Computed values

According to r2SCAN meta-GGA, the (110) sodium indium double tungstate surface in No. 13 (terminated by a half layer of O, with a half layer of O, WO, In, a half layer of O and 2 O beneath) has a surface energy of 0.56 J/m². At the r2SCAN meta-GGA level, the (100) Ti5O2 surface in No. 15 (Ti-terminated, with O, Ti, Ti and Ti beneath) shows a surface energy of 2.08 J/m². According to r²SCAN+rVV10, the (100) Ba4Pt surface in No. 10 (Ba-terminated, with Ba and Pt beneath) has a surface energy of 0.32 J/m². At the r2SCAN meta-GGA level, the (110) Dy4MgRh surface in No. 216 (Mg-terminated, with Rh, 5 Dy and Dy6Mg2Rh2 beneath) shows a surface energy of 1.22 J/m². At the r²SCAN+U level, the (101) Th2S3-type titanium sesquioxide surface (O-terminated, with O and Ti beneath) shows a surface energy of 1.44 J/m². According to r2SCAN meta-GGA, the (011) Ca2Ir2In surface in No. 71 (terminated by a half layer of In, with CaIr beneath) has a surface energy of 1.22 J/m². At the r2SCAN meta-GGA level, the (110) Y2Ni2Au surface in No. 65 (Y-terminated, with Ni beneath) shows a surface energy of 1.53 J/m². At the r²SCAN+U+rVV10 level, the (100) W6PCl17 surface in No. 5 (Cl-terminated, with 3 Cl beneath) shows a surface energy of 0.15 J/m². At the r2SCAN meta-GGA level, the (111) surface of WRu3 in Pm-3m (ending in WRu3 over WRu3) shows a surface energy of 2.62 J/m². According to r²SCAN+rVV10, the (001) surface of BaSb3 in C2/m (ending in Ba over Sb) has a surface energy of 0.45 J/m². According to r²SCAN+U, the (001) NiAu2F8 surface in No. 14 (F-terminated, with F and Au beneath) has a surface energy of 0.57 J/m². According to r2SCAN meta-GGA, the (110) surface of Ba2CuF6 in Cmce (ending in F over Ba) has a surface energy of 0.59 J/m². At the r2SCAN meta-GGA level, the (010) surface of Ba3Sc(CO3)F7 in Cmcm (ending in half a plane of F over C) shows a surface energy of 0.78 J/m². According to r2SCAN meta-GGA, the (10-1) Hf6C5O surface in No. 12 (Hf6C5O-terminated, with Hf6C5O beneath) has a surface energy of 1.81 J/m². At the r2SCAN meta-GGA level, the (401) Mo3Al8 surface in No. 12 (Mo3Al8-terminated, with Mo3Al8 beneath) shows a surface energy of 2.23 J/m². At the r2SCAN meta-GGA level, the (001) Cs2H2SiP4O14 surface in No. 2 (O-terminated, with Cs beneath) shows a surface energy of 0.21 J/m². According to r2SCAN meta-GGA, the (111) Sc6Sn2O surface in No. 225 (terminated by a half layer of O, with Sc3Sn beneath) has a surface energy of 0.97 J/m². According to r2SCAN meta-GGA, the (100) Ba2Si5N8 surface in No. 31 (terminated by a half layer of Si2N4, with Ba2Si3N4 beneath) has a surface energy of 1.78 J/m². At the r²SCAN+rVV10 level, the (0001) 1T-zirconium(IV) selenide surface (Se-terminated, with Zr beneath) shows a surface energy of 0.16 J/m². At the r2SCAN meta-GGA level, the (100) TaPt3 surface in No. 59 (TaPt3-terminated, with TaPt3 beneath) shows a surface energy of 2.00 J/m². At the r2SCAN meta-GGA level, the (11-1) surface of HfSi2O6 in C2/c (ending in O over Si) shows a surface energy of 1.10 J/m². According to r2SCAN meta-GGA, the (001) EuRh2P2 surface in No. 139 (terminated by a half layer of Eu, with P beneath) has a surface energy of 0.96 J/m². At the r²SCAN+rVV10 level, the (011) BaYCuSe3 surface in No. 63 (Cu-terminated, with Se beneath) shows a surface energy of 0.65 J/m². At the r2SCAN meta-GGA level, the (10-10) trinickel nitride surface in No. 182 (Ni2N-terminated, with 2 Ni beneath) shows a surface energy of 1.89 J/m². According to r2SCAN meta-GGA, the (100) surface of CuGeO3 in P21/c (ending in half a plane of O over half a plane of Ge, half a plane of O and O) has a surface energy of 0.62 J/m². At the r2SCAN meta-GGA level, the (111) Eu2AuGe3 surface in No. 69 (AuGe-terminated, with 2 Eu beneath) shows a surface energy of 0.75 J/m². At the r2SCAN meta-GGA level, the (110) Ca13Al14 surface in No. 12 (terminated by a half layer of CaAl2, with Ca beneath) shows a surface energy of 0.82 J/m². According to r2SCAN meta-GGA, the (02-21) surface of CuHPO4 in R-3 (ending in O (out of CuO) over H, 3 O, P, Cu (out of CuO), O, O, HPO, CuO, Cu, HPO, O, 2 O, 2 O, O, HPO, Cu, CuO, HPO, O, O and CuO) has a surface energy of 0.52 J/m². At the r²SCAN+rVV10 level, the (010) K6ZnBi5 surface in No. 59 (K-terminated, with Bi beneath) shows a surface energy of 0.26 J/m². At the r²SCAN+rVV10 level, the (113) UP2S7 surface in No. 70 (terminated by a half layer of S, with S, a half layer of S and PS beneath) shows a surface energy of 0.50 J/m². At the r2SCAN meta-GGA level, the (0001) jeremejevite Al6(BO3)5F3 surface (BO3-terminated, with 3 Al beneath) shows a surface energy of 1.38 J/m². At the r2SCAN meta-GGA level, the (310) Zn2AlO2N surface in No. 36 (ZnO-terminated, with ZnAlON beneath) shows a surface energy of 1.62 J/m².